Formula  System  Functional  Length of the new Si-Br bond in the product [Å]
(110) surface of silicon with every outermost atom terminated by a single hydrogen atom  etch step (*Si)(*SiH)2Si• + HBr(g) → (*Si)(*SiH)2SiBr + H(g) (the dangling bond taking Br from HBr), 1.25 nm² surface cell  r2SCAN+rVV10  2.26